Q: What does DFT-r2SCAN give for Zr2Ta6Rh intermetallic (Immm, No. 71)?
A: The average distance between Ta and its 14 nearest neighbours is 3.065 angstrom.